Simulation summary

Calculations on Cu2WSe4 in I-42m with r²SCAN+rVV10 yield an elastic constant (C11) of 96.9 GPa, an elastic constant (C12) of 14.8 GPa, an elastic constant (C13) of 12.4 GPa, an elastic constant (C33) of 30.0 GPa, an elastic constant (C44) of 12.6 GPa and an elastic constant (C66) of 23.0 GPa.